First-principles data

Compound & Symmetry & System & expt. & Theory & Remark & Result \\
\hline
KScFe2O4 & P4/mmm, tetragonal & - & - & GGA-PBE & - & net spin moment 0.77 μB per atom \\
In3AlN4 & Pm, monoclinic & (100) plane strained biaxially by -1.5% & - & r²SCAN & - & maximum distance from N to its first-shell neighbors 2.201 angstrom; ε⊥ (normal to the (100) plane) 1.027 % \\
cristobalite-type BPO4 & I-4 & -1.5% uniaxial strain along [110], other dimensions held & - & GGA-PBE & doubtful & harmonic mean of the directional hole effective masses 3.823 m₀ \\
Zn4SeTe3 & Pmm2 & - & - & Stillinger-Weber (force field) & without LO-TO splitting & highest phonon wavenumber at q = 0 (without LO–TO splitting) 308 cm⁻¹ \\
Pb2P2O7 & P21/c, monoclinic & +4.5% biaxial strain parallel to (001), zero out-of-plane strain & - & GGA-PBE & - & harmonic mean of the directional hole effective masses 1.552 m₀; strain energy 9.561 meV/atom; half-trace of the in-plane stress tensor (compression negative) 1.685 GPa \\
B2 TiCu & Pm-3m & started as P4/mmm & - & GGA-PBE & - & Fermi-surface average of vF 3.031 10⁵ m/s; highest spin moment of any atom 0.631 μB; energy relative to the CuPt-type phase -161.5 meV/atom \\
Ba2SrSO6 & Fm-3m, cubic & - & - & GGA-PBEsol & - & B0 126 GPa \\
Hf3N4 & I-43d, cubic & - & Hf3N4 (cubic (c-Hf3N4), I-43d): density 13.06 g/cm³ & r²SCAN & - & a-axis length 7.534 angstrom; density 9.189 g cm⁻³; mean nearest-neighbor separation 2.047 angstrom \\
HfZrS2Se2 & Cm, monoclinic & uniaxial [001] strain of +2.25%, laterally clamped & - & PBE+D3(BJ) & - & harmonic mean of the directional hole effective masses 0.305 m₀; strain energy 4.332 meV/atom; axial stress under uniaxial loading (tensile positive) 2.727 GPa \\
Al3As2Sb & Imm2, orthorhombic & uniaxial [010] strain of +2%, laterally clamped & - & GGA-PBEsol & - & calculated bandgap energy 0.89 eV \\
Li2Be2CTe & P4mm, tetragonal & under 10 GPa & - & GGA-PBE & - & density of states within about 0.2 eV of the Fermi energy 0.160 states/eV per atom \\
BaCrSb2 & I4/mmm, tetragonal & under 3 GPa & - & WC & - & net spin moment 0.00 μB per atom \\